DFT results

Formula	System	Method	Remark	¹¹⁵In Fermi contact hyperfine coupling [MHz]	Principal value of A(¹¹⁵In) with the smallest magnitude [MHz]	Middle eigenvalue of the In-115 hyperfine matrix (ordered by magnitude) [MHz]	Principal hyperfine parameter Aii of ¹¹⁵In (largest in magnitude) [MHz]
amorphous In-Ga-Zn oxide (In:Ga:Zn = 5:1:6)	In atom (neighbours O at 2.05, 2.09 and 2.22 Å; nearest metal Zn at 3.09 Å; 2.04 Å from the defect) with the most spin in its sphere at an O vacancy (charge +1; the missing O was bonded to 1 In and 3 Zn; nearest metals In at 2.0 Å, Zn at 2.4 Å, Zn at 2.5 Å, Zn at 2.7 Å and Zn at 3.7 Å)	r2SCAN	not checked against measurements; a learned potential made the glass; this method's Ga and In couplings were 30 to 70% too small in two measured radicals; the isotropic part lacks core polarization; this form is never the stable one in HSE06	4551	4442	4446	4763
a-InGaZnO4 at a low density of 5.53 g/cm³	In atom (neighbours O at 2.05, 2.06, 2.08 and 2.09 Å; nearest metal In at 3.21 Å; 2.26 Å from the defect) at an O vacancy (charge +1; the missing O was bonded to 1 In, 1 Ga and 1 Zn; nearest metals Ga at 1.7 Å, Zn at 1.9 Å, In at 2.3 Å, Ga at 2.8 Å and Ga at 3.3 Å)	HSE06 on r2SCAN geometries	not checked against measurements; a learned potential made the glass; this method's Ga and In couplings were 30 to 70% too small in two measured radicals; the isotropic part lacks core polarization; this form is never the stable one in HSE06	157	148	149	175
non-crystalline In–Ga–Zn oxide with [In]:[Ga]:[Zn] = 4:1:1	In atom (neighbours O at 2.12, 2.15, 2.17, 2.26 and 2.30 Å; nearest metal Ga at 3.23 Å; 1.9 Å from the defect) at an O vacancy holding one H (charge 0; as H on metal; the missing O was bonded to 3 In and 1 Zn; nearest metals In at 1.9 Å, Ga at 1.9 Å, In at 2.5 Å, In at 3.0 Å and Zn at 3.0 Å)	r2SCAN	not checked against measurements; a learned potential made the glass; the structure isn't a minimum in HSE06; it may ionize in a larger cell; this method's Ga and In couplings were 30 to 70% too small in two measured radicals; the isotropic part lacks core polarization; this form is never the stable one in HSE06	1225	1175	1179	1322
amorphous In-Ga-Zn oxide (In:Ga:Zn = 4:2:3)	In atom (neighbours O at 2.05, 2.12, 2.12, 2.15, 2.19 and 2.61 Å; nearest metal Zn at 3.12 Å; 4.78 Å from the defect) at an O vacancy (charge +1; the missing O was bonded to 2 In and 1 Zn; nearest metals In at 2.0 Å, Zn at 2.1 Å, In at 2.2 Å, Ga at 3.5 Å and In at 3.5 Å)	LAK on r2SCAN geometries	not checked against measurements; a learned potential made the glass; it may ionize in a larger cell; the isotropic part lacks core polarization; this form is never the stable one in HSE06	69.6	68.0	68.1	72.6
non-crystalline In–Ga–Zn oxide with [In]:[Ga]:[Zn] = 5:1:3	In atom (neighbours O at 2.09, 2.13, 2.15, 2.24 and 2.25 Å; nearest metal Zn at 3.22 Å; 2.18 Å from the defect) at an O vacancy (charge +1; the missing O was bonded to 2 In and 2 Zn; nearest metals Zn at 1.7 Å, In at 2.1 Å, In at 2.2 Å, Zn at 2.9 Å and Zn at 3.4 Å)	LAK on r2SCAN geometries	not checked against measurements; a learned potential made the glass; the structure isn't a minimum in HSE06; it may ionize in a larger cell; the isotropic part lacks core polarization; this form is never the stable one in HSE06	154	134	136	192
a-In-Ga-O (cation ratio In:Ga = 1:1)	In atom (neighbours O at 2.09, 2.10, 2.13 and 2.29 Å; nearest metal Ga at 3.10 Å; 1.94 Å from the defect) with the most spin in its sphere at an O vacancy (charge +1; the missing O was bonded to 1 In and 2 Ga; nearest metals Ga at 1.7 Å, In at 1.9 Å, Ga at 2.5 Å, Ga at 3.3 Å and In at 3.4 Å)	r2SCAN	not checked against measurements; a learned potential made the glass; this method's Ga and In couplings were 30 to 70% too small in two measured radicals; the isotropic part lacks core polarization; this form is never the stable one in HSE06	2056	1969	1971	2230
non-crystalline In–Ga–Zn oxide with [In]:[Ga]:[Zn] = 1:2:1	In atom (neighbours O at 2.05, 2.09, 2.21, 2.23 and 2.35 Å; nearest metal Ga at 2.97 Å; 5.24 Å from the defect) at an O vacancy holding one H (charge 0; as H on metal; the missing O was bonded to 1 In, 2 Ga and 1 Zn; nearest metals Ga at 1.7 Å, In at 1.8 Å, Ga at 2.1 Å, Zn at 2.6 Å and Zn at 3.6 Å)	HSE06 on r2SCAN geometries	not checked against measurements; a learned potential made the glass; this method's Ga and In couplings were 30 to 70% too small in two measured radicals; the isotropic part lacks core polarization; this form is never the stable one in HSE06	143	140	140	149
amorphous In-Zn oxide (In:Zn = 1:3)	In atom (neighbours O at 2.19, 2.19, 2.20, 2.21, 2.29 and 2.30 Å; nearest metal Zn at 2.85 Å; 3.41 Å from the defect) at interstitial H (charge 0; as H on metal; nearest metals Zn at 1.9 Å, Zn at 2.2 Å, Zn at 2.7 Å, Zn at 2.7 Å and Zn at 2.9 Å)	LAK on r2SCAN geometries	a learned potential made the glass; the isotropic part lacks core polarization; this form is never the stable one in HSE06	-52.4	-51.1	-52.6	-53.3